Simulation summary

## ordered AlP0.4As0.4Sb0.2 (No. 160)
DFT (PBEsol) results
formation energy: -0.38 eV/atom

## CoPd (No. 221)
revPBE results
density of states within about 0.2 eV of the Fermi level: 1.530 states/eV per atom
mean Fermi velocity: 2.521 10⁵ m/s
spin polarisation near the Fermi level: -87.49 %
largest spin moment on one atom: 2.005 μB
expt.: CoPd (phase not stated): ordered moment = 2 μB (for Co, neutron diffraction)

## HfZrO4, sheet, -1% uniaxial strain in its plane, at right angles to a shortest lattice vector
PET-MAD-S 1.6 (machine-learned potential) results
energy relative to the unstrained cell: 1.519 meV/atom
uniaxial stress, positive in tension: -1.595 N/m

## LiAlTe2 (No. 160)
MACE-MPA-0 (machine-learned potential) results
remark: without LO-TO splitting
highest zone-center phonon: 400 cm-1

## V2CN (P-3m1), spins ferromagnetic
DFT (PBE) results
density of states within about 0.4 eV of the Fermi level: 0.672 states/eV per atom
spin polarisation near the Fermi level: -6.09 %
largest spin moment on one atom: 0.405 μB

## ordered W0.5Mo0.5O3 (No. 123), at 7.5 GPa
DFT (PBE) results
theoretical band gap: 0.00 eV

## ordered In0.5Ga0.5P0.5Sb0.5 (No. 156), +0.8% biaxial strain in the (0001) plane
PET-OMAD-S (machine-learned potential) results
energy relative to the unstrained cell: 0.989 meV/atom
mean in-plane stress, positive in tension: 0.734 GPa

## Al2GaBAs4 (P-42m), +1.2% biaxial strain in the (001) plane
HSE06@PBE results
theoretical smallest direct gap: 1.476 eV

## Ti3CN2 (P-3m1), +1.5% biaxial strain in the (0001) plane
CHGNet 0.3.0 (machine-learned potential) results
lowest optical phonon at the zone centre (negative if imaginary): 101.9 cm⁻¹

## MgH2 (No. 225)
DFT-LDA results
density of states within about 0.2 eV of the Fermi level: 0.088 states/eV per atom

## ordered GaTe0.5Se0.5 (No. 164), +3.6% biaxial strain in the (0001) plane
PET-OMAD-S+D3(BJ) (machine-learned potential) results
lowest optical phonon at the zone centre (negative if imaginary): 15.14 cm⁻¹

## TiMoN2 (No. 9), +0.75% biaxial strain in the (100) plane
DFT (PBEsol) results
theoretical band gap: 0.00 eV